DFT results

Compound & Space group & Method & Remark & Theoretical E_g [eV] \\
\hline
LiNdO2 & P3m1 & r2SCAN & 4f levels left out & 4.68 \\